Calculated properties

WSiO5 in Cc was studied in r²SCAN, where its formation energy equals -2.6 eV/atom.